Within r2SCAN+rVV10, Bi₅Ge₃O₃₀Pd₂Sb₅ [P312] is found to have a theoretical band gap of 1.6 eV.
AuLiSn [P6₃/mmc] was studied in r²SCAN, where its shear modulus μ equals 18 GPa and its Young's modulus (Y) equals 49 GPa.
Within r²SCAN, the (1 0 0) surface of As₂CuLuZn [Pnma] (remark: perhaps lowered by a distortion) is found to have a γ_surf of 0.8 J/m2.
Al₄N₈Si₃ [R3m] (temperature: 300, grain: 20) was studied in r²SCAN, where its c-axis lattice thermal conductivity at 300 K from the Boltzmann transport equation with r2SCAN equals 88.10 W m⁻¹ K⁻¹.
BeSe₄Zn₃ [P4̄3m] was studied in r²SCAN, where its LTC in the direction of easiest heat flow at 300 K from the phonon Boltzmann equation at the r2SCAN level equals 15.97 W m⁻¹ K⁻¹ and its lattice thermal conductivity enhancement on isotopic purification at 300 K (r2SCAN) equals 8.0 %.
Bi₂RbSb₇SnSr₁₀ [Iba2] (temperature: 300) was studied in Boltzmann equation in PET-MAD, on a structure that the potential relaxed and DFT didn't, where its ratio of coherences' conductivity κC to total lattice thermal conductivity at 300 K (Boltzmann equation, machine-learned force field) equals 50.57 %, its τ_4ph⁻¹/τ_tot⁻¹ for heat-carrying phonons at T = 300 K (machine-learned potential, Boltzmann equation) equals 12.9 %, its κ-weighted median phonon MFP (MLIP, BTE, 300 K) equals 12.2 nm, its κ_lat (a axis, 300 K, MLIP-BTE) equals 0.37 W m⁻¹ K⁻¹, its lattice thermal conductivity κb at 300 K from BTE calculations with an ML potential equals 0.35 W m⁻¹ K⁻¹ and its κL,c(300 K) from MLIP + phonon BTE equals 0.41 W m⁻¹ K⁻¹.
marcasite ruthenium diphosphide was studied in r²SCAN, where its c-axis lattice thermal conductivity at 300 K from the Boltzmann transport equation with r2SCAN equals 41.26 W m⁻¹ K⁻¹.
Mg16Ni21O40 [C2/m] was studied in r2SCAN+U, where its net magnetic moment μ equals 0.1 μB per atom.
Within r2SCAN+U, Cu2TiO4 [I41/amd] (temperature: 300) is found to have a Γ_4ph/Γ_total of heat-carrying phonons at 300 K (r2SCAN+U, BTE) of 16.7 %, a phonon mean free path at 50% cumulative lattice thermal conductivity at 300 K (BTE, r2SCAN+U) of 48.2 nm and a relative increase in r²SCAN+U κph at T = 300 K with isotope scattering switched off of 0.9 %.
CaFe₆Na₈O₃₂P₈Sr [P1̄] was studied in r2SCAN+U, where its shear modulus μ equals 40 GPa and its Young's modulus (Y) equals 103 GPa.
Within HSE, AsO₆Sb₃ [P2₁] is found to have a theoretical band gap of 4.5 eV.
AsFeP [Pmn2₁] (temperature: 900, bands: hse06, carriers: holes, doping: 19) was studied in strained cells' levels (r2SCAN, without spin-orbit coupling), where its deformation potential E_def of the valence band equals 1.2 eV.